Within r2SCAN on HSE06 geometries, zinc at the aluminum position (ZnAl) in aluminium nitride (AlN) (charge +1, spin 1, about Cs symmetry, nucleus: Al with 4 N at 1.88 to 1.89 Å, 3.74 Å from the atom with the most spin, mean of 2 alike) (remark: the isotropic part lacks core polarization) is found to have a ²⁷Al isotropic hyperfine coupling constant of -3.91 MHz and a ²⁷Al anisotropic hyperfine constant b (A∥ = a + 2b) of 0.82 MHz.
Within PBEsol on HSE06 geometries, manganese at the aluminum position (MnAl) in alpha-aluminium oxide (charge -1, spin 5/2, about C3 symmetry, nucleus: Al with 6 O at 1.83 to 2.02 Å, 2.82 Å from the atom with the most spin, mean of 3 alike) (remark: the isotropic part lacks core polarization) is found to have a ²⁷Al isotropic hyperfine coupling constant of 0.61 MHz and a ²⁷Al anisotropic hyperfine constant b (A∥ = a + 2b) of 0.82 MHz.